Computed values

At the r2SCAN molecular dynamics level, the recoil ejection of Ag from the surface of bare Ag(111) (kick along the outward normal to the Ag atom, which has 9 Ag-Ag bonds to the surface and is outermost, 0.86 nm² cell at 0 K, one trajectory after a recoil of 3.86 eV) shows an upward displacement of the Ag atom at 21.95 fs of 0.57 Å, an upward displacement of the Ag atom at 39.99 fs of 1.02 Å, an upward displacement of the Ag atom at 63.16 fs of 1.55 Å, an upward displacement of the Ag atom at 89.05 fs of 2.09 Å, an upward displacement of the Ag atom at 113.88 fs of 2.53 Å and an upward displacement of the Ag atom at 148.77 fs of 3.05 Å.